First-principles data

According to MACE-MPA-0 (machine-learned potential), Mo2Co3Pt (P-6m2) has an elastic stiffness c44 of 51.04 GPa, a Poisson's ratio (Voigt–Reuss–Hill average) of 0.369, a longitudinal wave velocity of the polycrystalline aggregate of 5.007 km/s, a transverse elastic wave velocity in the polycrystal of 2.283 km/s and an elastic-constant Debye temperature TD of 324.2 K.
At the r²SCAN level, the Zr-Ir-Al compound ZrIrAl (P6₃/mmc) shows an E_form of -0.79 eV per atom.